Simulation summary

* HfO2/SiO2/Si0.75Ge0.25(001) (channel strained to Si), Si atom (bonded to 1 H at 1.46 Å and 3 O at 1.63 Å; bonded to the added H; 2.1 Å into the amorphous SiO2 from the Si0.75Ge0.25/SiO2 interface at the channel's lower face) at interstitial H (charge -1; 2.0 Å into the amorphous SiO2 from the Si0.75Ge0.25/SiO2 interface at the channel's lower face) in a stack: PBEsol ΔSCF on HSE06 geometries (remark: atoms' shifts narrowly missed their lab check; one small model of the interface; the alloy is an ordered stand-in; atoms move off their sites; the frozen core made Si's shifts 12% too large in test molecules) Si 2p CLS vs. the same atom with the defect absent -1.33 eV, initial-state component of the Si 2p CLS vs. the same atom in the defect-free cell -1.37 eV, screening part of the defect-induced Si 2p core-level shift (same atom, with vs. without the defect) 0.04 eV
* clean NiO(100) surface, etch step SOCl2(g) → Cl (on 1 Ni) + SOCl (on 2 Ni and 1 O), with the surface's Ni-O parted (SOCl2 breaking its S-Cl bond), surface area of 1.38 nm² per cell: RPBE//r2SCAN+rVV10 (remark: not checked against measurements; no Hubbard U; the path starts from an adduct; the saddle covers only a later part of the step; the saddle covers only part of the step; the saddle may be that of another motion) reverse barrier 0.10 eV
* InGaZnO4 (P2/m), tungsten-tin pair (W(In)–Sn(In)), with cation order, pair on In (6×O, ⟨d⟩ = 2.19 Å) and In (6×O, ⟨d⟩ = 2.19 Å), m = 1 μB (q = +3), 2 μB (q = +2), metastable structure for q = +3: r2SCAN + one-dimensional multiphonon theory with HSE06 coupling (remark: the pair isn't bound at some charges; from an extrapolated curve; such values missed their lab check badly, and real capture can be far faster) direct multiphonon electron capture cross-section at 300 K, charge state +3 5.6e-15 cm²
* tetragonal SrTiO3, mercury incorporated on the titanium sublattice (Hg(Ti)), charge -1, spin 1/2, about C1 symmetry, nucleus: Ti with 6 O at 1.87 to 2.08 Å, 3.93 Å from the atom with the most spin: r2SCAN on HSE06 geometries (remark: this charge is never the stable one; some of the distortion may be the host's own) e²qQ/h of ⁴⁷Ti -20.5 MHz, Voronoi atomic spin population ρ 0.014 electrons
* the reaction AlI* → Al* + I* on Al/Cu-terminated θ-CuAl2(101): RPBE//rev-vdW-DF2 (remark: this method puts whole depositions too far uphill) ΔE of reaction with adsorbates at infinite separation 0.01 eV
* amorphous In-Zn-O with In:Zn = 1:3, In atom (bonded to 5 O at 2.07 to 2.26 Å), melt-quench model no. 7, without defects: r2SCAN with semicore states (remark: such values missed their lab check, which had only other elements; a learned potential made the glass) QCC C_Q for In-115 -208 MHz
* H_i near SiO2 on polar-face 4H-SiC (model 3), 2.3 Å into the 4H-SiC from interface 2, the C face, (000-1), of 4H-SiC against SiO2, bonded to 1 C at charge +1, bonded to 3 Si at charge -1, Fermi level at the VBM of 4H-SiC, against H2 molecules: HSE06 (remark: one site in one model; not checked against measurements) ΔEf, charge state +1 0.08 eV, ΔEf, charge state 0 2.82 eV
* GaAs (F-43m) with Sn on 6.25% of the As sites (1.4×10²¹ cm⁻³), periodic array of neutral dopants, at the undoped r2SCAN lattice, no spin-orbit coupling: HSE06 on r2SCAN geometries (remark: this method missed its lab check) calculated ΔEg (undoped host, same hole density, jellium background) -0.024 eV, optical band gap widening (undoped host, same hole concentration, jellium background) 0.633 eV, optical effective mass for the same hole doping modelled by a uniform neutralising background instead of dopants 0.429 mₑ, unscreened plasma energy of the undoped host at the same hole concentration with a jellium background 2.10 eV
* otherwise clean InSb(110) surface, reaction Cl* + H* → HCl(g) (recombinative desorption) at two top atoms that face each other across a trough (In-Cl and Sb-H), A = 1.80 nm² per surface cell: transition-state theory on rev-vdW-DF2//r2SCAN+rVV10 (remark: r2SCAN+rVV10 missed its lab check on barriers; the products lie above the transition state) log10 of the rate constant in s⁻¹ at 300 °C 9.8, log10 of the rate constant in s⁻¹ at 400 °C 10.2, log10 of the rate constant in s⁻¹ at 500 °C 10.5
* Nb(110) with its terrace covered by 3.3 Cl per nm², etch step *NbCl3 + *Cl → NbCl4(g) (the Nb is an adatom, and takes Cl from the terrace), surface area of 1.23 nm² per cell: RPBE//r2SCAN+rVV10 (remark: not checked against measurements; a higher saddle may lie on the way; the saddle may be that of another motion) Ea 0.33 eV, Ea,rev (from the adsorbed products) 0.14 eV
* the gas-phase protolysis WBr2F3 + HF → WBrF4 + HBr: transition-state theory with Eckart tunneling on r2SCAN-D4//ωB97X-D3(BJ) (remark: the same calculation in ωB97M-V missed its lab check on rates; overstated, as the saddle lies below the reactants; strong spin-orbit coupling is left out) common logarithm of the high-pressure limiting rate coefficient in cm³ molecule⁻¹ s⁻¹ at 100 °C -10.0, common logarithm of the high-pressure limiting rate coefficient in cm³ molecule⁻¹ s⁻¹ at 200 °C -10.7, common logarithm of the high-pressure limiting rate coefficient in cm³ molecule⁻¹ s⁻¹ at 300 °C -11.1, common logarithm of the high-pressure limiting rate coefficient in cm³ molecule⁻¹ s⁻¹ at 400 °C -11.5
* amorphous Al2O3 surface with OH at an areal density of 7.2 nm⁻², C atom (bonded to 2 H and 2 C; C-C 1.52 to 1.53 Å) of intact adsorbed BuPO3H2, adsorption density 0.45 nm⁻²: HSE06 ΔSCF on r2SCAN+rVV10 geometries (remark: its lab check passed, but had no case like this; one small patch, and a learned potential made the glass; the surface is metastable, as it has a lower form) EB(C 1s) (adsorbate-free surface E_vac = 0, calibrated to one experimental line) 290.07 eV
* wurtzite GaN, vacancy-manganese pair (V(Ga)–Mn(Ga)), charge +1, spin 2, about C1 symmetry, nucleus: Ga with 4 N at 1.93 to 1.97 Å, 6.1 Å from the atom with the most spin: PBEsol on HSE06 geometries (remark: a state with opposed spins is lower; the ground state is unsure) ⁶⁹Ga quadrupole coupling constant 13.8 MHz, Voronoi atomic spin population ρ -0.003 electrons
* OsSi (Pm-3m), anti-site disordering, chemical long-range order 0.75 (1 ordered, 0 random), spin-polarized from a ferromagnetic start: PBEsol (remark: the lattice partly rebuilt itself on relaxing; relaxed without spin) d_min(Os–Os) 2.51 Å, minimum interatomic distance r_min for Os-Si pairs 2.27 Å, d_min(Si–Si) 2.23 Å
* CdTe (F-43m), under uniaxial tension along [210], all other stress components relaxed: r2SCAN length of the most stretched Cd–Te bond at 12.5% tensile strain 2.923 Å, length of the most stretched Cd–Te bond at 15% tensile strain 2.949 Å, length of the most stretched Cd–Te bond at 17.5% tensile strain 2.978 Å, length of the most stretched Cd–Te bond at 20% tensile strain 3.008 Å, length of the most stretched Cd–Te bond at 22.5% tensile strain 3.034 Å, length of the most stretched Cd–Te bond at 25% tensile strain 3.064 Å
* a-HfO2 with 6.7 surface OH sites per nm², band of the bend of OH bonded to two Hf (mixed with the bend of OH bonded to Hf and Mo; the 3rd highest in wavenumber of 4 such; one mode per cell) at the reacting site after the step O-H* + MoO2Cl2 → O-MoO2Cl* + HCl, in-plane cell area of 1.2 nm²: r2SCAN+rVV10 (remark: not checked against measurements; one small patch, and a learned potential made the glass; the product may have lower forms) absolute IR intensity A per cell (E-field perpendicular to the surface) 4.1 km/mol
* the reaction Al(CH3)(Cp)* → Al(CH3)* + (Cp)* on Al/Cu-terminated η2-CuAl(001) (axes b < c < a): RPBE//rev-vdW-DF2 (remark: the saddle has no imaginary mode on a rigid slab) forward activation barrier from the adsorbed reactant 0.08 eV
* H2O2-induced Zr–N bond breaking without O–O dissociation at an oxidized zirconium nitride surface in water (cluster model: ZrF3-NH2), 3 additional explicit water molecules, 1 M etchant, pathway in which the metal first binds the incoming group: LC-ωPBE-D3(BJ)/SMD//B3LYP-D4 (remark: this method missed its lab check; includes the metal's uptake of water; the metal may hold too few waters) relative free energy of the product complex (PC) at 25 °C, with the sum of the isolated reactants set to zero -160.9 kJ/mol
* amorphous In-Ga-Zn oxide (In:Ga:Zn = 3:1:1), Ga atom (bonded to 5 O; to 4 O without the defect; 3.36 Å from the defect) at interstitial H (charge +1; as a hydroxyl; nearest metals Zn at 2.3 Å, In at 2.6 Å, In at 2.6 Å, In at 2.6 Å and In at 3.0 Å): r2SCAN (remark: not checked against measurements; a learned potential made the glass; the structure isn't a minimum in HSE06; includes a lasting rearrangement of the glass; without the cell's charged background, about 0.2 eV higher per unit of positive charge; with the core hole its sign may differ) initial-state Ga 1s core-level shift (CLS) from the mean Ga binding energy in the defect-free film -0.19 eV, initial-state ΔBE(Ga 1s) vs. the same atom without the defect -0.06 eV
* bare Si0.5Ge0.5(100), with buckled dimers (p(2×2)), C atom (in C8H13Pt; bonded to 3 H and Pt; C-Pt 2.06 Å) of reacted Pt(MeCp)Me3 (split into C8H13Pt (on Ge and Si) and CH3 (on Si)), coverage 0.82 per nm²: HSE06 ΔSCF on r2SCAN+rVV10 geometries (remark: its lab check passed, but had no case like this; one random arrangement of the alloy; other products may be lower) EB(C 1s) (adsorbate-free surface E_vac = 0, calibrated to one experimental line) 289.11 eV
* HfZrO4 (Pc), F on O's site next to Y on Zr's site, polar orthorhombic phase, Hf and Zr in alternate (001) planes, charge +1, spin 1/2, on the O site with 1 Hf and 2 Zr at a mean 2.11 Å, about C1 symmetry, nucleus: O with 2 Hf at 2.05 to 2.29 Å and 1 Zr at 2.17 Å, 2.39 Å from the atom with the most spin: r2SCAN on HSE06 geometries (remark: a lower, rearranged state exists) ¹⁷O CQ -4.24 MHz, Voronoi atomic spin population ρ 0.273 electrons
* amorphous Ga-Zn-O with Ga:Zn = 5:1, Ga atom (neighbours O at 1.84, 1.87, 1.92, 1.97 and 2.06 Å; nearest metal Ga at 2.76 Å; 4.27 Å from the defect) at interstitial H (charge 0; as unbonded H; nearest metals Zn at 2.4 Å, Ga at 2.6 Å, Ga at 2.7 Å, Ga at 2.7 Å and Ga at 2.8 Å): LAK on r2SCAN geometries (remark: a learned potential made the glass; the isotropic part lacks core polarization; this form is never the stable one in HSE06) isotropic component of the ⁶⁹Ga hyperfine coupling tensor 27.0 MHz, smallest-magnitude ⁶⁹Ga A-tensor principal value 24.9 MHz, principal ⁶⁹Ga HFCC (middle in magnitude) 25.0 MHz, ⁶⁹Ga HFC tensor principal value of greatest magnitude 31.2 MHz
* the reaction SiHOC(CH3)(CHC(CH3)(O))* → SiOC(CH3)(CHC(CH3)(O))* + H* on Rh(100): RPBE//rev-vdW-DF2 (remark: the path may rise further; only an estimate, as no saddle converged) forward activation barrier from the adsorbed reactant 0.49 eV
* aqueous conversion of [Sn(C2H7NO)(OH)(H2O)]⁺ (distorted seesaw, singlet, ligand bound by 1 alcohol OH and 1 amine N, protonated at coordinated alcohol O) to [Sn(C2H6NO)(H2O)2]⁺ (seesaw, singlet, ligand bound by 1 alcohol O and 1 amine N), balanced by liquid water; ligand, in any protonation state: ethanolamine: r2SCAN-D4/SMD//B3LYP-D4 with no outer waters (remark: not checked against measurements) standard ΔG at 25 °C 4.9 kJ/mol